According to RPA@r2SCAN, Ti$_2$MoCu (Fm$\bar{3}$m, no. 225) has a formation enthalpy of -0.1 eV atom⁻¹.